Computed values

At the optB88-vdW level, a substitutional As impurity at the S site (next to 3 Ta) in TaMoS2Se2 in P3m1, no. 156 (1 in 8) (remark: doubtful: it includes the strain energy of another functional's geometry) shows a substitution energy E_sub of 2.36 eV.

At the DFT-PBEsol level, In substituting for Sn (next to 4 Ge) in Sn2GeSi in P3m1 (1 in 16) shows a substitution energy E_sub of 0.16 eV.